DFT results

When goslarite (ZnSO4·7H2O) is calculated with SCAN, the atomic volume is 8.7 Å³/atom.